Calculated properties

crystal; space group; functional; net magnetic moment [μB per atom]
Li4Hg3Pb; P4/mmm; r2SCAN+rVV10; 0.00